Simulation summary

buergerite tourmaline NaFe$_3$Al$_6$Si$_6$O$_{30}$B$_3$F was studied in r²SCAN+U, where its elastic constant (C11) equals 323 GPa, its elastic constant (C12) equals 114 GPa, its elastic constant (C13) equals 55.2 GPa, its elastic constant (C33) equals 167 GPa, its elastic constant (C44) equals 68.5 GPa and its elastic constant (C14) equals -12.0 GPa.
NH4Ge3O4(BO4) (P-1) was studied in DFT-r2SCAN, where its electrons per atom (filled shells, N 2p) equals 4.2, its band centre from the valence band top (filled shells, N 2p) equals -6.99 eV, its electrons per atom (filled shells, H 1s) equals 0.5, its band centre from the valence band top (filled shells, H 1s) equals -7.02 eV, its electrons per atom (filled shells, Ge 4s) equals 0.5 and its band centre from the valence band top (filled shells, Ge 4s) equals -7.80 eV.
AlAgCa (P-62m, hexagonal) was studied in DFT-r2SCAN, where its energy of formation equals -0.31 eV/atom.
Within r²SCAN+rVV10, Ca2LaYSe4 (P2/m) is found to have an elastic constant (C44) of 56.3 GPa, an elastic constant (C55) of 55.6 GPa, an elastic constant (C66) of 41.9 GPa, an elastic constant (C15) of -21.2 GPa, an elastic constant (C25) of 21.8 GPa and an elastic constant (C35) of 0.4 GPa.
CuMgY$_2$ (Cmcm, orthorhombic) was studied in DFT-r2SCAN, where its states at the Fermi level equals 0.82 per eV per atom.
SnRhBa$_4$ (C2/c, monoclinic) was studied in DFT-r2SCAN, where its plasma frequency equals 1.46 eV, its rms Fermi velocity equals 3.07 ×10⁵ m/s, its resistivity times mean free path equals 77.4 ×10⁻¹⁶ Ω m², its lowest plasma frequency equals 1.18 eV, its highest plasma frequency equals 1.88 eV and its resistivity times mean free path along best axis equals 53.3 ×10⁻¹⁶ Ω m².
Within DFT-r2SCAN, AlCuHo (P-62m, hexagonal) is found to have a resistivity times mean free path along worst axis of 17.0 ×10⁻¹⁶ Ω m².
Within DFT-r2SCAN, BiPd$_6$Sc$_{12}$ (Im-3, cubic) is found to have an energy of formation of -0.64 eV/atom.
BaPd2Ag (R-3m) was studied in DFT-r2SCAN, where its interband ε2 (0.5 eV) equals 1.5, its interband ε2 (0.75 eV) equals 1.1, its interband ε2 (1 eV) equals 5.2, its interband ε2 (1.25 eV) equals 7.7, its interband ε2 (1.5 eV) equals 8.6 and its interband ε2 (2 eV) equals 7.6.
Within DFT-HSE06, Ta$_8$Cr$_3$O$_{24}$ (Imm2, orthorhombic) is found to have a computed gap of one spin of 4.02 eV.
Within r²SCAN+U, WNbSr$_2$O$_6$ (Fm-3m, cubic) is found to have a field gradient Vzz (Sr) of -0.026 ×10²¹ V/m², a field gradient's asymmetry (Sr) of 0.00, a quadrupole coupling size (Sr) of 0.190 MHz, a highest NQR line (Sr) of 0.032 MHz, a field gradient Vzz (Nb) of -0.44 ×10²¹ V/m² and a field gradient's asymmetry (Nb) of 0.00.
Within DFT-r2SCAN, CoAsS (P213) is found to have an electrons per atom (filled shells, Co 3d) of 7.9, a band centre from the valence band top (filled shells, Co 3d) of -1.41 eV, an electrons per atom (filled shells, As 4s) of 1.7, a band centre from the valence band top (filled shells, As 4s) of -10.48 eV, an electrons per atom (filled shells, As 4p) of 3.3 and a band centre from the valence band top (filled shells, As 4p) of -3.33 eV.